Simulation summary

We ran r²SCAN+rVV10 on Nb2 cluster on W(110) (most favorable lying-down configuration) and found that its minimum Nb–Nb distance within the cluster is 2.60 Å, its shortest bond length to surface W is 2.56 Å, its Bader charge transfer from the cluster to the support (positive when the cluster loses electrons) is 0.60 e, its Hirshfeld-partitioned net spin moment on the supported cluster is 0.0 Bohr magnetons and its cluster adhesion energy referenced to the unrelaxed gas-phase cluster in its supported shape (positive means bound) is 10.77 eV.